Computed values

compound & space group & case & functional & remark & result \\
\hline
the gas-phase dissociation Si(iBu)F2⁺ → SiF2 + iBu⁺ (rearranged) & - & - & ωB97M-V//ωB97X-D3(BJ) & not checked against measurements; unsure, as CCSD(T) disagrees & E$_{diss}$ at 0 K 0.95 eV \\
CuAl & No. 12 & off-center substitutional Cl at the Al site, the 4i Al site whose nearest neighbor is Cu at 2.50 Å, cell with β = 125° & PBEsol & not checked against measurements & formation energy relative to the most stable Cl site in the extreme Cu-rich limit, where a native defect has zero formation energy 0.11 eV; formation energy relative to the most stable Cl site in the extreme Al-rich limit, where a native defect has zero formation energy 0.87 eV; defect formation energy relative to the lowest-energy Cl site, with chemical potentials halfway between their extremes 0.40 eV \\